Task: estimate the PBE0-D3(BJ)//ωB97X-D3(BJ) result for the gas-phase dissociation AuMe(N2) → Au(N2) + CH3 (remark: not checked against measurements; a ligand is only loosely held, with no true bond).
Answer: bond dissociation energy at 0 K 3.20 eV

Q: What does CCSD(T)//ωB97X-D3(BJ) give for the ZrH₃ + Cl channel of gas-phase ZrH₃Cl dissociation (remark: not checked against measurements)?
A: The bond dissociation energy at 0 K is 5.30 eV.